low-density non-crystalline InGaZnO4 (mass density 5.24 g/cm³), In atom (bonded to 6 O; 3.83 Å from the defect) at interstitial H (charge +1; as a hydroxyl; nearest metals Ga at 2.5 Å, Ga at 2.6 Å, Zn at 2.6 Å, In at 2.7 Å and Ga at 2.9 Å)
functional: r²SCAN
remark: not checked against measurements; a learned potential made the glass; without the cell's charged background, about 0.2 eV higher per unit of positive charge; with the core hole its sign may differ
initial-state In 1s core-level binding energy shift relative to the In average in the defect-free film: 0.04 eV
In 1s binding energy shift in the initial-state approximation, relative to the same atom without the defect: 0.00 eV